First-principles data

Q: What does r²SCAN give for Sc12Co6Ge (Im-3, No. 204)?
A: The formation energy per atom is -0.25 eV per atom.

Task: estimate the r²SCAN result for TiVO4 (Pca21, No. 29).
Answer: formation energy per atom -2.93 eV per atom

Task: estimate the r²SCAN result for praseodymium oxytelluride (I4/mmm, No. 139).
Answer: formation energy per atom -3.13 eV per atom

Q: What does r²SCAN give for ThRuTe (F-43m)?
A: The formation energy per atom is -0.84 eV per atom.